Computed values

| Compound | Symmetry | System | Theory | Remark | Result |
|---|---|---|---|---|---|
| gas-phase reaction In(CF3)Cl2 → InCl2 + CF3 | - | - | a collision-limit estimate on ωB97M(2)//PBE0-D3(BJ) | not checked against measurements | log₁₀ of the upper-bound high-pressure-limit rate coefficient in s⁻¹ at 200 °C -7.4; log₁₀ of the upper-bound high-pressure-limit rate coefficient in s⁻¹ at 300 °C -2.9; log₁₀ of the upper-bound high-pressure-limit rate coefficient in s⁻¹ at 400 °C 0.2 |
| O3 on O/Ir(111) at an O precoverage of 9.7 atoms/nm² | - | simulation cell of 1.03 nm² in the surface plane | RPBE//rev-vdW-DF2 | the same calculation in rev-vdW-DF2 missed its lab check on clean surfaces; the layer rearranges into a higher form than its reference, and a lower one may exist; it may split as it lands; an adsorbed state may be short-lived; the search may have missed a lower arrangement of the layer | change in E_ads with respect to the pristine surface (positive = less strongly bound) 1.17 eV |
| the reaction SiCl2CH3* → CH3* + SiCl2* on Mo(110) | - | - | r2SCAN+rVV10//rev-vdW-DF2 | not checked against measurements | ΔrE for separately adsorbed species 0.00 eV |
| Cp adlayer on silicon-terminated CoSi2(111) | - | simulation cell of 1.12 nm² in the surface plane | RPBE//rev-vdW-DF2 | not checked against measurements; the surface itself rearranges; the thin slab's top layer has slid | integral formation energy per adsorbate at 3.6 nm⁻², CH4(g)/H2(g) references 7.28 eV; integral formation energy per adsorbate at 5.4 nm⁻², CH4(g)/H2(g) references 7.75 eV |
| gas-phase reaction Ni(tmeda)Cl2 → Ni(tmeda)Cl + Cl | - | tmeda: tetramethylethylenediamine | a collision-limit estimate on PBE0-D3(BJ) with Lindemann falloff | not checked against measurements | log10 of the upper limit to the rate constant in s⁻¹ at 300 °C in 100 Pa of N2 -15.6 |
| gas-phase reaction HCl + SiF(OSiH3)3 → HF + SiCl(OSiH3)3 | - | second reactant: a molecular model of a fluoride; surface modeled: silica | ωB97M-V//ωB97X-D3(BJ) | - | κ_Eck at 100 °C for the highest-lying TS 1; κ_Eck at 200 °C for the highest-lying TS 1; κ_Eck at 300 °C for the highest-lying TS 1; κ_Eck at 400 °C for the highest-lying TS 1 |
| amorphous indium gallium zinc oxide with an atomic ratio of In:Ga:Zn = 1:3:2 | - | O atom (neighbours Ga at 1.84 Å (which has 4 O), Ga at 1.88 Å (5 O), In at 2.17 Å (5 O)), no defects, quench #7 | LAK ΔSCF on r2SCAN geometries | not checked against measurements; a learned potential made the glass | ΔEB(O 1s) with respect to the pristine-film O average 0.33 eV |
| clean amorphous Al2O3 surface | - | reaction Al* + 3 HCl(g) + CO(g) → Al vacancy holding 3 H + AlCl3(CO)(g) at a top Al atom (originally bonded to 3 O), lateral cell area of 1.11 nm² | RPBE//r2SCAN+rVV10 | not checked against measurements; one patch of a glass that a learned potential made | overall reaction energy per removed atom -2.20 eV |
| model 2 of the a-SiO2/a-InGaZnO4 interface with a nearby oxygen vacancy | - | 5.4 Å into the amorphous SiO2 from interface 1, total charge 0, reaction: Si-Si + H2 → Si-H + H-Si | RPBE | one path at one site in one model; may include a change elsewhere in the stack; not checked against measurements | barrier for the forward reaction 1.93 eV; Ea,rev 2.35 eV; energy of reaction (final minus initial state) -0.42 eV |
| Si-doped layered hexagonal GaN with charge-compensating cation vacancies (Si on 6.25%, vacancies on 2.08% of cation sites), layers held flat | - | zero stress, one Ga44Si3N48 special quasirandom structure (SQS) | r2SCAN+rVV10 | not checked against measurements | E − Ewz 459.8 meV per formula unit |
| InGaZnO4:Nb (R3m) at a doping concentration of 7.7×10²⁰ cm⁻³ (6.25% of Zn replaced) | - | periodically doped crystal, Ga and Zn segregated by layer, neutral dopants, cell held at the pristine r2SCAN size and shape, no spin-orbit interaction | TASK on r2SCAN geometries | not checked against measurements; dopant states pin the Fermi level, so the carrier count is an estimate | fraction of the conduction band edge state on niobium 0.3 %; difference in conduction band edge energy between spin channels (minority minus majority) 0.031 eV |
| gas-phase reaction TiCl3(OCH2CF3) → TiCl3 + OCH2CF3 | - | - | a collision-limit estimate on ωB97M-V//PBE0-D3(BJ) | not checked against measurements; unsure, as CCSD(T) disagrees | log₁₀ of the upper-bound high-pressure-limit rate coefficient in s⁻¹ at 200 °C -21.2; log₁₀ of the upper-bound high-pressure-limit rate coefficient in s⁻¹ at 300 °C -14.2; log₁₀ of the upper-bound high-pressure-limit rate coefficient in s⁻¹ at 400 °C -9.2 |
| wurtzite Al0.83Sc0.17N with Gd on 12.5% of the cation sites | - | stress-free, one quasi-random Al34Sc8Gd6N48 cell, single domain | HSE06 | not checked against measurements | e33 2.17 C/m2; e31 -0.70 C/m2; e15 -0.31 C/m2; clamped-film piezoelectric coefficient e31,f -1.85 C/m2 |
| (10-10) face of AlN whose topmost Al atoms each carry one NH2 and whose topmost N atoms each carry one H | - | band of the scissor of NH2 bonded to Al (4 modes per cell) at the reacting site after the step N-H* + HfCl4 → N-HfCl3* + HCl, lateral cell size 0.9 nm² | r2SCAN+rVV10 | noisy force constants; the product may have lower forms | minimum harmonic wavenumber among the band's modes 1560 cm-1; ω_harm (highest mode of the band) 1594 cm-1 |
| bcc Mo(001) / fcc Ir(001) junction | - | bottom-to-top order, 10:13 surface-cell match, maximum strain 0.8%, 15° twist between close-packed rows of successive crystals | r2SCAN | an idealized interface | net charge per unit area of the bottom Mo from Bader analysis 7.1 e/nm²; net sheet charge density of the upper Ir (Bader partitioning) -7.1 e/nm² |
| Ru(0001), with a quarter layer of O in hcp hollows (2×2) | - | reaction Ru(EtCp)2 → Ru(EtCp)* + EtCp* (Ru(EtCp)2 = bis(ethylcyclopentadienyl)ruthenium), 1.01 nm² cell, gas at 10 Pa | transition-state theory on rev-vdW-DF2//r2SCAN+rVV10 | this method missed its lab check on sticking probabilities; a structure isn't fully relaxed; crowded by its periodic images; the saddle may be that of another motion; with estimated vibrations | decadic logarithm of the rate coefficient in s⁻¹ for reaction out of the adsorbed state at 250 °C -2.4 |
| underdense amorphous InGaZnO4 of density 5.24 g/cm³ | - | O atom (bonded to 1 In, 1 Ga and 1 Zn; to 1 In, 1 Ga and 2 Zn without the defect; 2.75 Å from the defect) at an O vacancy holding one H (charge -1; as H on metal; the missing O was bonded to 1 In, 2 Ga and 1 Zn; nearest metals Zn at 1.6 Å, In at 2.0 Å, Ga at 2.3 Å, In at 3.2 Å and Ga at 3.4 Å) | HSE06 on r2SCAN geometries | such values missed their lab check; a learned potential made the glass; it may ionize in a larger cell; metals trap two of the electrons, and in HSE06 such forms are almost never as stable as charge +1 | oxygen-17 quadrupolar coupling C_Q 5.38 MHz |
| dissociative ionization of gas-phase PCl2Br by electron impact to give PCl2⁺ + Br + 2e⁻ | - | - | PBE0-D3(BJ)//ωB97X-D3(BJ) | not checked against measurements | 0 K thermochemical limit for the reaction 11.31 eV |
| 4H polytype of SiC (P6₃mc) in which aluminum occupies 1.56% of the carbon sites (7.6×10²⁰ dopants per cm³) | - | ordered neutral h-site dopants, 4 Si neighbors, undoped-host lattice (r2SCAN), site sym. 3m, w/o SOC | TASK on r2SCAN geometries | not checked against measurements; another form is close in energy, and other methods may prefer it | calculated mean energy of the lowest minority-spin impurity band in the gap (above the valence band edge) 1.10 eV; calculated bottom of the lowest minority-spin impurity band in the gap (above the valence band edge) 1.06 eV; calculated top of the lowest minority-spin impurity band in the gap (above the valence band edge) 1.11 eV; occupied fraction of the lowest minority-spin defect band inside the band gap 100 %; share on Al of the lowest minority-spin impurity band in the gap 20 %; neighbor-atom character around Al of the lowest in-gap impurity band in the minority-spin channel 31 % |
| amorphous In-Ga-Zn oxide (In:Ga:Zn = 2:1:2) | - | In atom (neighbours O at 1.99, 2.02, 2.10 and 2.10 Å; nearest metal Zn at 3.17 Å; 3.18 Å from the defect) at interstitial H (charge 0; as H on metal; nearest metals Zn at 1.7 Å, Zn at 2.8 Å, Ga at 2.9 Å, In at 3.2 Å and In at 3.3 Å) | HSE06 on r2SCAN geometries | a learned potential made the glass; the structure isn't a minimum in HSE06; this form is never the stable one in HSE06 | s-orbital spin population in the atom's PAW sphere -0.001 electrons; spin-up minus spin-down p occupancy of the atom's PAW sphere -0.001 electrons; d component of the site-projected spin magnetisation (PAW sphere) 0.000 electrons |
| gas-phase reaction Al(N(CH3)2)Br2 → AlHBr2 + CH3NCH2 | - | - | PBE0-D3(BJ) | - | transition-state imaginary frequency, given as a positive number 561 cm-1; d(C–H) at the transition state for the bond being cleaved 1.778 Å; d(Al–N) at the transition state for the bond being cleaved 1.933 Å; Al-H separation at the saddle point for the nascent bond 1.689 Å |
| adsorbed Al(CH3)3 on the aluminum-terminated (001) surface of θ-phase CuAl2 precovered by 8.2 chlorine atoms per square nanometer | - | simulation cell of 1.46 nm² in the surface plane | r2SCAN+rVV10//rev-vdW-DF2 | the same calculation in rev-vdW-DF2 missed its lab check on clean surfaces; the surface itself rearranges | ΔE_ads (negative for stable adsorption) -0.70 eV |
| TiN | Fm-3m | randomly placed O atoms on N sites, 5.8 per 100 lattice sites, or 12% of the N sites | r2SCAN on PBEsol geometries | - | Fermi-level DOS per atom 0.39 states/(eV atom) |
| gaseous Mn(tfac)2 | - | tfac: trifluoroacetylacetonato | r2SCAN-D4//PBE0-D3(BJ) | - | energy of the quartet relative to the sextet 26.4 kJ/mol |
| C6H6* on the Mo/N-terminated β-Mo2N(001) surface | - | - | rev-vdW-DF2 | this method missed its lab check | ΔE_ads (negative for stable adsorption) -2.55 eV; formation energy ΔEf with respect to gaseous CH4 and H2 3.81 eV |
| α-cristobalite SiO2(101) with 4.9 single silanols per nm² | - | etch step (*O)2ZrF2 + H2O(g) → (*O)ZrF2(OH)···*OH (H2O adding across the Zr-O back bond; once the site has reacted with 1 HF; Zr in place of the reacting Si atom; the site also has a dative bond to *OH), 1.63 nm² cell | transition-state theory on RPBE//r2SCAN+rVV10 | r2SCAN+rVV10 missed its lab check on barriers | log10 of the forward rate per vacant site (s⁻¹) from the gas at a reactant partial pressure of 1 Torr and 250 °C -0.8; log10 of the forward rate per vacant site (s⁻¹) from the gas at a reactant partial pressure of 1 Torr and 600 °C 0.6; common logarithm of the rate coefficient in s⁻¹ for crossing the barrier from the adsorbed state at 25 °C 1.9; common logarithm of the rate coefficient in s⁻¹ for crossing the barrier from the adsorbed state at 250 °C 6.5; common logarithm of the rate coefficient in s⁻¹ for crossing the barrier from the adsorbed state at 600 °C 8.9 |
| Pca2_1 HfO2:(La,Ti) with 12.5% La and 6.25% Ti on the cation sublattice and 3.12% charge-compensating V_O on the O sublattice | - | zero stress, one Hf26La4Ti2O62 special quasirandom structure (SQS) | HSE06 | the polar phase is strongly distorted | mean static relative permittivity at constant strain 24.9; clamped static relative permittivity along a (long axis) 20.7; constant-strain static dielectric constant, b-axis component 26.4; εc at fixed strain (static, polar axis) 27.6 |
| GaP | - | point defect H_i, charge 0, spin 1/2, about C3v symmetry, nucleus: Ga with 4 P at 2.37 to 2.63 Å, with the most spin | HSE06 | this charge is never the stable one | spin-up minus spin-down electron count in the atom's Voronoi cell 0.271 electrons; s-orbital spin population in the atom's PAW sphere 0.091 electrons; site-projected net spin of p character (PAW sphere) 0.160 electrons; Nd↑ − Nd↓ in the atom's PAW sphere 0.002 electrons |
| amorphous indium gallium zinc oxide with an atomic ratio of In:Ga:Zn = 1:1:2 | - | O atom (bonded to 1 In, 2 Ga and 1 Zn at 1.89 to 2.20 Å), no defects, quench #4 | LAK on r2SCAN geometries | such values missed their lab check; a learned potential made the glass | oxygen-17 quadrupolar coupling C_Q -2.29 MHz |
| a-In-Ga-O (cation ratio In:Ga = 1:1) | - | O atom (bonded to 1 In and 2 Ga; 3.18 Å from the defect) at an O vacancy holding one H (charge -1; as H on metal; the missing O was bonded to 1 In and 2 Ga; nearest metals In at 1.5 Å, Ga at 1.7 Å, Ga at 2.7 Å, Ga at 3.5 Å and In at 3.7 Å) | r2SCAN | such values missed their lab check; a learned potential made the glass; metals trap two of the electrons, and in HSE06 such forms are almost never as stable as charge +1 | oxygen-17 quadrupolar coupling C_Q 4.25 MHz; EFG asymmetry parameter η 0.78 |
| amorphous HfO2 film surface with an areal OH density of 6.7/nm² | - | reaction O-H* + HfCp(OMe)3 → O-Hf(C5H5)(OMe)2* + MeOH (HfCp(OMe)3 = (cyclopentadienyl)trimethoxohafnium) at a full inhibitor layer of bis(dimethylamino)dimethylsilane (bound by SiMe2(NMe2)2 + H* → SiC4H12N* + C2H7N; 1.7 per nm²), 10 Pa gas pressure, 1.19 nm² cell | transition-state theory on ωB97M-V//r2SCAN+rVV10 | not checked against measurements; from a constrained structure, not a true saddle; includes a rearrangement of the surface; one patch of a glass that a learned potential made; the top may be a constrained point on the way into the layer; with estimated vibrations | decadic logarithm of the rate coefficient in s⁻¹ for reaction out of the adsorbed state at 250 °C 0.2 |
| Hi⁺ bonded to O at the 180° domain boundary on the (110) plane in polar Pca2₁ HfO2 | - | with the tetragonal pattern reversed and the polar layers in register, charge +1, defect at (0.25, 0.75, 0.25) of the non-polar parent's cell, 3-fold O site, one defect per 73 Å² of wall, wall moving with oxygen crossing the cation plane | HSE06 on r2SCAN+rVV10 geometries | not checked against measurements; depends on the cell's width; a lower path may be missing; uncorrected for its images' field, which can attract the wall | energy barrier for the DW to step through the point defect, easy direction of motion 0.244 eV; energy barrier for the domain wall to step through the defect in the harder direction 0.365 eV; overall energy barrier for the domain wall to pass the defect, easier direction 0.471 eV; ΔE_barrier for the DW to pass the defect, overall, harder direction 0.472 eV |